Computed values

With r2SCAN, we obtain for CdPbSn2S4 (P4/mmm) (remark: doubtful: the cell and its end members may not have kept one structure) an enthalpy of mixing ΔH_mix from the Pm-3m end members Sn3CdS4 and Pb3CdS4 of 3.511 meV per atom.

With r2SCAN, we obtain for CdPb2SnS4 (P4/mmm) (remark: doubtful: the cell and its end members may not have kept one structure) an enthalpy of mixing ΔH_mix from the Pm-3m end members Sn3CdS4 and Pb3CdS4 of 3.448 meV per atom.